Calculated properties

Formula & Space group & System & Theory & Remark & Result \\
\hline
ordered Hf0.5Ti0.5O2 & P2/c, monoclinic & - & DFT (PBE) & - & atomic volume 12.8 Å³/atom \\
CrVSe2Te2 & P-6m2, hexagonal & neutral vanadium vacancy (Vac_V), 24-atom simulation cell & rev-vdW-DF2 & doubtful & avg. 1NN radial relaxation around the defect (+ outward, − inward) -0.009 Å; largest atomic shift in the host crystal 0.046 Å \\